Simulation summary

At the r2SCAN meta-GGA level, RuIrP (F-43m) shows an E_form of -0.4 eV per atom. At the r2SCAN+rVV10 level, monoclinic PbZrSi2O8 (C2/m) shows an E_form of -2.7 eV per atom. According to r2SCAN meta-GGA, NbRuP (Pnma) has an E_form of -0.9 eV per atom. According to r2SCAN meta-GGA, hexagonal ErMgGa (P-62m) has an E_form of -0.6 eV per atom. At the DFT (PBE) level, tetragonal CsRu2S2 (I4/mmm) shows an E_form of -0.6 eV per atom. At the r2SCAN meta-GGA level, triclinic Cu7Hg2Ga7Cl32 (P1) shows an E_form of -1.0 eV per atom. According to r2SCAN meta-GGA, monoclinic Na3GaF6 (sodium hexafluorogallate) (P2_1/c) has an E_form of -3.0 eV per atom. According to HSE06+D3, A-type scandium(III) oxide (spin polarization neglected) has an E_form of -3.7 eV per atom. Measurements on Sc2O3 (Ia-3) find a formation enthalpy of -3.9565 eV/atom (298 K). According to r2SCAN meta-GGA, tetragonal KLaPtO4 (P-42_1m) has an E_form of -1.9 eV per atom. At the r2SCAN meta-GGA level, tetragonal LaIrZnGeSb (P4/nmm) shows an E_form of -0.7 eV per atom. At the r2SCAN+rVV10 level, trigonal RuVN (P3m1) shows an E_form of -0.7 eV per atom. According to r2SCAN+D4, trigonal PtTeS (P31c) has an E_form of -0.3 eV per atom. At the r2SCAN meta-GGA level, ZnSnF6 (R-3) shows an E_form of -2.7 eV per atom. At the r2SCAN meta-GGA level, hexagonal BaNiSi3O9 (P-6c2) shows an E_form of -2.6 eV per atom. According to DFT (PBE), tetragonal BaRuSi (P4/nmm) has an E_form of -0.6 eV per atom. According to r2SCAN meta-GGA, orthorhombic CaSc2O4 (calcium scandium oxide) (Pnma) has an E_form of -3.7 eV per atom.